Compound	Space group	Theory	Result
orthorhombic SrZn intermetallic	Cmcm, No. 63	r2SCAN	average Bader volume of Sr 24.8 Å^3; average Bader volume of Zn 37.8 Å^3
rhombohedral Gd2SBr2	R-3m, No. 166	r2SCAN	site-averaged Gd spin moment (incl. induced contributions) 7.14 μ_B
monoclinic CeBrCl2	P21/m, No. 11	r2SCAN+U	mean Bader effective charge QB of Ce 2.09 e; mean Bader effective charge QB of Br -0.66 e; mean Bader effective charge QB of Cl -0.72 e
orthorhombic CsSmZnTe3 (cesium samarium zinc telluride)	Cmcm, No. 63	r2SCAN+rVV10	elastic stiffness C11 52.8 GPa; elastic stiffness C12 13.5 GPa; elastic stiffness C13 8.6 GPa; elastic stiffness C22 26.7 GPa; elastic stiffness C23 10.4 GPa; elastic stiffness C33 66.6 GPa
monoclinic Ag5Zn2Al5 intermetallic	C2/m, No. 12	r2SCAN	imaginary dielectric function ε2 (interband only) at 3 eV 9.8; imaginary dielectric function ε2 (interband only) at 5 eV 2.5
tetragonal MoPd9Au2 intermetallic	P4/mmm, No. 123	r2SCAN	Mo spin moment magnitude (with SOC) 0.45 μ_B
monoclinic La4SnSiTe2	P2/m, No. 10	r2SCAN+rVV10	main component Vzz of the EFG tensor at Sn 2.32 ×10²¹ V/m²; asymmetry parameter η of the Sn EFG tensor 0.92; main component Vzz of the EFG tensor at Si 0.39 ×10²¹ V/m²; asymmetry parameter η of the Si EFG tensor 0.78
monoclinic Sr3Zn2As4 (strontium zinc arsenide)	C2/m, No. 12	r2SCAN+rVV10	real part ε1 of the complex permittivity for 633 nm light 13; imaginary part of the dielectric function at 633 nm 2.4